Calculated properties

We ran transition-state theory on HSE06-D3(BJ)//r²SCAN+rVV10 with a CCSD(T) cluster correction on the reaction N-SiH2(NMe2)* + NH3 → N-SiH2(NH2)* + HNMe2 (co-reactant's ligand exchange; following N-H* + SiH2(NMe2)2 → N-SiH2(NMe2)* + HNMe2; the grafted Si is bonded to one NH of the surface) on β-Si3N4(0001) with 6.0 NH2 and 6.0 NH per nm² (1.50 nm² cell) (remark: r2SCAN+rVV10 missed its lab check on barriers) and found that its lg(k/s⁻¹) for passage over the barrier from the adsorbed state at 300 °C is -3.3 and its lg(k/s⁻¹) for passage over the barrier from the adsorbed state at 400 °C is -1.4.
When the (F_O–P_Si) defect complex in zircon (ZrSiO4) (charge -1, spin 1/2, about C1 symmetry, nucleus: O with 1 P at 1.65 Å and 2 Zr at 2.18 to 2.24 Å, 4.21 Å from the atom with the most spin) is calculated with PBEsol on HSE06 geometries (remark: this charge is never the stable one), the isotropic part of the ¹⁷O hyperfine tensor is -28.0 MHz, the anisotropic part b of the ¹⁷O hyperfine interaction (A∥ = a_iso + 2b) is -1.68 MHz, the ¹⁷O nuclear quadrupole coupling e²Qq/h is -4.44 MHz and the integrated spin magnetization in the atom's Voronoi volume is 0.015 electrons.
When CH3CCHCCH on Al-terminated NiAl(100) is calculated with optB88-vdW//rev-vdW-DF2 (remark: the same calculation in rev-vdW-DF2 missed its lab check), the energy of formation from CH4(g) and H2(g) is 4.15 eV.
We ran LAK on r²SCAN geometries on an O atom (bonded to 3 In and 1 Zn; 3.74 Å from the defect) at interstitial H (charge -1; as a hydroxyl; nearest metals Ga at 2.3 Å, Ga at 2.4 Å, In at 2.8 Å, In at 2.8 Å and Zn at 2.9 Å) in amorphous In-Ga-Zn oxide (In:Ga:Zn = 1:1:2) (remark: such values missed their lab check; a learned potential made the glass; it may ionize in a larger cell; metals trap two of the electrons, and in HSE06 such forms are almost never as stable as charge +1; includes a lasting rearrangement of the glass; the sign means little, as η is near 1) and found that its ¹⁷O quadrupolar coupling constant C_Q is -2.34 MHz.
When a shorted capacitor of polar (Pca21) Hf0.5Zr0.5O2 (111) between Ir(111) electrodes (6 cation planes thick, ordered alloy, fcc Ir strained to fit the film, abrupt single-domain model, polarization counted from cubic fluorite, with 1/2 O added and 1/2 H added for each outermost cation at its top interface, polarized away from the top interface) is calculated with LDA on r²SCAN+rVV10 geometries (remark: not checked against measurements; includes any change in the interface's reconstruction), the interfacial OH formation energy relative to the stoichiometric interface, with O2 and H2 at 0 K and no corrections is -2.76 eV per OH added.
We ran ωB97X-D3(BJ) on gaseous WO2I2 and found that its magnitude of the dipole moment is 2.46 D.
When an O atom (bonded to 1 In, 1 Ga and 1 Zn; to 2 In, 1 Ga and 1 Zn without the defect; 2.54 Å from the defect) at an O vacancy with one H 4.0 Å away (charge -1; as H on metal; the missing O was bonded to 4 In; the metals nearest to the vacant site are In at 1.7 Å, In at 1.9 Å, In at 2.0 Å, Zn at 3.7 Å and Ga at 3.8 Å) in amorphous In-Ga-Zn-O (In:Ga:Zn = 4:1:1) is calculated with r2SCAN (remark: not checked against measurements; a learned potential made the glass; metals trap two of the electrons, and in HSE06 such forms are almost never as stable as charge +1; without the cell's charged background, about 0.2 eV higher per unit of positive charge; with the core hole its sign may differ), the initial-state O 1s binding energy relative to the average for oxygen in the defect-free film is -0.15 eV and the initial-state contribution to the O 1s binding energy shift, referenced to the same atom with no defect present is -0.14 eV.
When the etch step (*Ge)SiCl3 + Cl(g) → *Ge• + SiCl4(g) (Cl• breaking the last Si-Ge back bond, from the Si side; once the site has reacted with 2 Cl2) on Si0.5Ge0.5(100)-(2×1) slab with every dimer atom bonded to a single Cl (at a site where one Si atom starts bonded to Cl at 2.07, Cl at 2.07, Cl at 2.09, Cl at 2.68, Ge at 2.55 Å, 1.22 nm² cell) is calculated with rev-vdW-DF2//r²SCAN+rVV10 (remark: not checked against measurements; includes the strain of a crowded layer; one random arrangement of the alloy; other bonds change too), the product desorption energy is 0.30 eV.
When N2 dissociation (N2* → 2 N*) on Ru(10-15) with 8.9 preadsorbed NH per nm² (cell cross-section 1.35 nm^2) is calculated with rev-vdW-DF2 (remark: this method missed its lab check on clean surfaces' barriers; the barrier may be too high, as the path starts above the reactants' lowest state), the ETS − EIS, with the adsorbed reactant as initial state is 0.97 eV, the apparent activation energy relative to the gas-phase reactant is 0.78 eV and the coverage-induced shift of the transition-state energy from its clean-surface value, both relative to the gas phase is 1.26 eV.
When an isolated pair of neutral Tc and Re atoms (lowest electronic state found, relative to the separate atoms) is calculated with scalar-relativistic r²SCAN (remark: not checked against measurements), the interaction energy at a separation of 0.35 Å is 10736.7 eV, the interaction energy at a separation of 0.4 Å is 7352.7 eV, the interaction energy at a separation of 0.45 Å is 5120.8 eV, the interaction energy at a separation of 0.5 Å is 3606.9 eV, the interaction energy at a separation of 0.6 Å is 1924.6 eV and the interaction energy at a separation of 0.7 Å is 1099.1 eV.
We ran PBEsol on the band of the rock of CH2 bonded to C and N (mixed with the rock of CH3 bonded to C; the lower in wavenumber of 2 such; 2 modes per cell) at the reacting site after the step O-H* + Hf(NEtMe)4 → O-Hf(NEtMe)3* + HNEtMe on (2×1)-reconstructed Ge(100) surface with each dimer capped by one OH and one H and all OH on the same side of the row (supercell cross-section 1.3 nm²) (remark: not checked against measurements; the product may have lower forms) and found that its infrared intensity per cell for polarization perpendicular to the surface is 2.1 km/mol.
We ran r²SCAN+rVV10 on a C atom (bonded to 2 H and C, and to 2 Co of the surface) of intact adsorbed AlEt3 on bare Co(0001) (coverage 1.19 per nm²) (remark: partly dissociated, with a bond stretched by over 18%; at best metastable, as a reacted form is lower) and found that its min. C-H bond distance is 1.11 Å, its maximum C–H bond length is 1.14 Å, its C-C bond distance is 1.53 Å, its length of the shortest bond from carbon to surface cobalt is 2.12 Å, its d_max(C–Co) to the surface is 2.36 Å and its height above the topmost non-hydrogen atom of the adsorbate-free surface is 2.0 Å.